- Ru2Si/Si (111), with Ir segregated at the interface: r2SCAN with HSE06 band edges (remark: this method failed its lab check) Schottky barrier height for electrons 0.79 eV, Schottky barrier height for holes 0.33 eV
- P substituting for Si at the PtSi(001)/Si(001) interface, 0.84×10¹⁴ per cm²: r²SCAN (remark: the Fermi level reaches a band edge; an idealized interface; this method failed its lab check) barrier height for electrons (Φ_B,n) 0.58 eV, hole barrier height 0.20 eV
- Pnma Nb2C (100)/P3221 SiO2 (10-10): r2SCAN+rVV10 with HSE06 band edges (remark: this method failed a lab check: a barrier's change between two metals on one substrate) Schottky barrier height for electrons 2.05 eV, Schottky barrier height for holes 5.82 eV
- junction between Ba0.5Sr0.5Hf0.25Ti0.75O3 and KNbO3 on SrTiO3(001): a dielectric-dependent hybrid+SOC ΔE_v (first layer relative to the second layer) 0.123 eV, calculated energy gap of the first layer 3.629 eV, calculated energy gap of the second layer 2.983 eV
- Pnma SrZrO3 (101) on Pm-3m SrTiO3 (100), lattice match 2: r2SCAN+rVV10 (remark: this method missed its lab check) ΔE_v (film relative to the substrate) -0.42 eV, ΔE_c (film relative to the substrate) 1.61 eV; vs measured: the interface of SrZrO3 with SrTiO3: valence band offset = 0.5 eV (SrTiO3's edge is the higher)
- HfZn2/4H-SiC (000-1): r²SCAN interfacial energy 1.18 J m-2
- Mo3Ge/H-terminated diamond (100): r2SCAN with HSE06 band edges (remark: this method failed its lab check) Schottky barrier height for electrons 4.89 eV, Schottky barrier height for holes 0.41 eV
- P63/m Ba4Ta2O9 (0001) covered by P63/mmc Cd (0001): r2SCAN+rVV10 (remark: this method failed a lab check: work of separation) interfacial work of separation 0.59 J m-2
- P63/mmc Ti2AlC (0001)/I-42m Cu2WS4 (001): r2SCAN+rVV10 with HSE06 band edges (remark: this method failed a lab check: a barrier's change between two metals on one substrate) Schottky barrier height for electrons 0.63 eV, Schottky barrier height for holes 1.67 eV
- P42/nmc ZrO2(100) on P42/mnm GeO2(100): r2SCAN+rVV10 with HSE06 band edges ΔE_v (film relative to the substrate) 2.58 eV, ΔE_c (film relative to the substrate) 4.52 eV
- junction between Al0.375Ga0.625P0.0625Sb0.9375 and CdSe on InAs(110): HSE06+SOC ΔE_v (first layer relative to the second layer) 1.320 eV, calculated energy gap of the first layer 1.073 eV, calculated energy gap of the second layer 1.382 eV
- monolayer PbI2 on 1T-TaSe2: r2SCAN+rVV10 rigid work of separation 0.202 J m-2, out-of-plane spacing between the 2D layer and the electrode 3.533 Å, WF of the contact 4.823 eV
- P4/mmm NbRu(101) on Fm-3m SrS(100): r2SCAN+rVV10 (remark: this method failed a lab check: work of separation) interfacial work of separation 1.12 J m-2
- F-43m GaP(110) on P4mm PbTiO3(100): r2SCAN+rVV10 interfacial work of separation 0.77 J m-2, shortest interatomic distance across the interface 1.99 Å, interface dipole Δ 0.70 eV
- I41md TaAs (101)/Cm B4C (010): r2SCAN+rVV10 with HSE06 band edges (remark: this method failed a lab check: a barrier's change between two metals on one substrate) Schottky barrier height for electrons 2.11 eV, Schottky barrier height for holes 1.68 eV
- P21/c As2S3 (010) covered by Pbam PbZrO3 (100): r2SCAN+rVV10 interfacial work of separation 0.48 J m-2, shortest interatomic distance across the interface 1.81 Å, interface dipole Δ -0.98 eV